Computed values

| Compound | Space group | System | Functional | Remark | Highest Γ-point phonon frequency [1/cm] |
|---|---|---|---|---|---|
| Li2AuAgCd4 | R3m | - | PET-OMAD-S (machine-learned potential) | without LO-TO splitting | 337 |
| CdI2-type magnesium diiodide | - | under biaxial strain of +1.6% in the (0001) plane | rVV10 | without LO-TO splitting | 238 |